compound; space group; functional; energy at which direct absorption first reaches 1 per micrometre [eV]; calculated offset of the absorption onset above the band gap [eV]; energy at which direct absorption first reaches 10 per micrometre [eV]; α_direct at λ = 589 nm [per μm]; maximum theoretical PV efficiency for a 0.5-micrometer-thick absorber (direct absorption only) [%]
KPaO2Se; P4mm, no. 99; r²SCAN shifted to the HSE06 gap; 3.62; 0.63; 3.71; 0.00; 0.9
Zn2VO4; Imma; r²SCAN+U shifted to the HSE06 gap; 3.07; 0.14; 3.83; 0.00; 3.6
C11H15N3O5; P-1, no. 2; r²SCAN+rVV10 shifted to the HSE06 gap; 4.38; 0.03; 4.85; 0.00; 0.0
Rb2CoBr2F2; C2/m, no. 12; r²SCAN+U+rVV10 shifted to the HSE06 gap; 5.26; 0.55; 5.92; 0.00; 0.0
Rb2USi4O12; P-1; r²SCAN shifted to the HSE06 gap; 5.42; 0.58; 5.57; 0.00; 0.0
KHg2(SO3)Cl3; Cmc21, no. 36; r²SCAN+rVV10 shifted to the HSE06 gap; 4.18; 0.26; 4.72; 0.00; 0.0
LiCoRhF6; P42nm; r²SCAN+U shifted to the HSE06 gap; 4.09; 0.13; 4.67; 0.00; 0.0
C8H16N2O4; P21; r²SCAN+rVV10 shifted to the HSE06 gap; 6.35; 0.15; 6.48; 0.00; 0.0
yttrium silver sulfide YAgS2; Pnma, no. 62; r²SCAN shifted to the HSE06 gap; 3.31; 0.15; 3.73; 0.00; 2.3
rubidium potassium silver fluoride RbK2AgF6; P21/c, no. 14; r²SCAN shifted to the HSE06 gap; 4.06; 1.15; 4.52; 0.00; 0.0
ordered Ba0.8Ca0.2TiO3; P4/mmm, no. 123; r²SCAN shifted to the HSE06 gap; 3.41; 0.21; 3.85; 0.00; 1.5
Na5I4Br; I4/mmm; r²SCAN shifted to the HSE06 gap with spin–orbit coupling; 4.50; 0.06; 5.75; 0.00; 0.0